{"formula": "MgHg2S3", "sg": "Imm2, orthorhombic", "xc": "HSE06", "lattice constant a [Å]": 4.142, "lattice constant b [Å]": 12.36, "lattice constant c [Å]": 5.808, "density [g/cm³]": 5.825, "mean distance to the nearest neighbour [Å]": 2.490}